First-principles data

Within DD-r2SCAN, carbon on the oxygen site (C_O) in monoclinic hafnium oxide (P2₁/c, no. 14) (ground-state structure at each charge state q) (remark: not checked against measurements) is found to have a lowest principal value of the force dipole tensor at defect charge q = -2, Fermi level at the top of the valence band (positive when it dilates the crystal) of 6.3 eV, an intermediate principal component of the defect elastic dipole in charge state -2, Fermi energy at the valence-band maximum, positive for a defect that expands the host of 9.4 eV and a highest principal component of the elastic dipole tensor, P_max (charge state -2, Fermi level at the valence band maximum, positive for expansion of the host) of 17.8 eV.
The complex formed by a monovacancy and a substitutional germanium dopant (Vac_Si–Ge_Si) in diamond cubic silicon (Fd3̄m, no. 227) (ground-state structure at each charge state q) was studied in DD-r2SCAN, where its lowest principal value of the force dipole tensor at defect charge q = +1, Fermi level at the top of the valence band (positive when it dilates the crystal) equals -8.0 eV, its intermediate principal component of the defect elastic dipole in charge state +1, Fermi energy at the valence-band maximum, positive for a defect that expands the host equals -6.3 eV and its highest principal component of the elastic dipole tensor, P_max (charge state +1, Fermi level at the valence band maximum, positive for expansion of the host) equals 2.6 eV.